Simulation summary

At the rev-vdW-DF2//r2SCAN+rVV10 level, the reaction Hf* + 4 F* + HCOOH(g) → HfF3(HCOO)(g) + HF(g) at the added Hf atom (originally bonded to 6 F) on (100) surface of HfF4 with one extra HfF4 unit (1.52 nm² cell) (remark: r2SCAN+rVV10 missed its lab check on which materials etch) shows a total reaction energy per atom removed of 1.64 eV.